Simulation summary

Al$_2$PAs (No. 115) | GGA-PBEsol | a-axis lattice constant 3.941 Å | lattice parameter c 5.575 Å | mass density 3.065 g cm⁻³ | mean nearest-neighbor separation 2.400 Å | mean Al–neighbor distance (4 nearest neighbors) 2.414 Å
GeSe$_2$O$_6$ (No. 14) | RPBE | atomic volume 15 Å³ per atom
FeB-type TiSi (Pnma), Ge substituting for Si, 25% Ge | GGA-PBEsol | near-Fermi-level density of states (DOS, window half-width ≈ 0.4 eV) 0.406 states/eV per atom
KNi$_2$Se$_2$ (No. 139), (100) face, slab thickness = 7.7 Å | WC | E$_{surf}$ 0.5 J m⁻²
ThTe$_3$ (No. 11) | r2SCAN+D3(BJ) | average spacing between neighboring layers 10.41 Å
OsRuAl$_4$ (No. 12), (110) face, slab thickness = 11.8 Å | r²SCAN (remark: doubtful: it includes the strain energy of another functional's geometry) | E$_{surf}$ 2.6 J m⁻²
ThPd2Si2 (I4/mmm), Ni substituting for Pd, 1 in 10 | GGA-PBEsol | near-Fermi-level density of states (DOS, window half-width ≈ 0.4 eV) 0.502 states/eV per atom
LaB$_5$C (No. 99), substitutional silicon on the carbon site (Si$_{\mathrm{C}}$), 1/4 substitution | DFT-LDA | near-Fermi-level density of states (DOS, window half-width ≈ 0.4 eV) 0.225 states/eV per atom
Te$_8$S (No. 5), (100) face, slab thickness = 7.4 Å | GGA-PBEsol | mean nearest-neighbor separation 2.703 Å | slab thickness between the outermost nuclei 5.651 Å | shortest nearest-neighbor distance 2.430 Å
WTiSi$_2$ (No. 44), neutral tungsten vacancy (V$_{\mathrm{W}}$), 32-atom supercell, referenced to the pure elements | GGA-PBEsol (remark: doubtful: it includes the strain energy of another functional's geometry) | E$_f$ 2.0 eV
Au (No. 225), (111) face, slab thickness = 16.5 Å | r2SCAN+D3(BJ) (remark: doubtful: it includes the strain energy of another functional's geometry) | E$_{surf}$ 1.2 J m⁻² [measured: Au (Fm-3m): mean surface energy 1.4 J/m² (solid-vapor)]
Al2NP (R-3m), S substituting for P, 1 in 7 | MACE-MPA-0 (machine-learned potential) | substitution energy -0.8 eV
anti-CdCl2-type Cs$_2$O (No. 166), (11$\bar{2}$0) face, slab thickness = 6.2 Å | HSE06@PBE | ionization energy 3.4 eV
cubic Laves phase ScIr$_2$, neutral iridium vacancy (V$_{\mathrm{Ir}}$), 24-atom host supercell, Ir-rich regime | LAK (remark: doubtful: it includes the strain energy of another functional's geometry) | E$_f$ 1.4 eV
TiVGeSi3 (C2) | GGA-PBE (remark: doubtful: it includes the strain energy of another functional's geometry) | E$_{form}$ -0.4 eV per atom
GeSi2N4 (Pm), S substituting for N (site 2 of 8), 1 in 16 | optB88-vdW | calculated widest gap in the density of states around E$_F$ 2.252 eV | calculated ε(lowest unoccupied) − ε(highest occupied) 0.000 eV